Computed values

Crystal	System	Method	Remark	Arrhenius E_a for molecular desorption at 250 °C [eV]	150 °C rate constant for desorption as the intact molecule, as log10(k/s⁻¹)	250 °C rate constant for desorption as the intact molecule, as log10(k/s⁻¹)	350 °C rate constant for desorption as the intact molecule, as log10(k/s⁻¹)	450 °C rate constant for desorption as the intact molecule, as log10(k/s⁻¹)
amorphous HfO2 with 6.7 OH per nm²	(dimethylamino)dimethyl(3,3,3-trifluoropropyl)silane adsorbed, 1.19 nm² cell	transition-state theory on HSE06-D3(BJ)//r²SCAN+rVV10	not checked against measurements; one patch of a glass that a learned potential made	1.31	4.6	7.6	9.6	11.0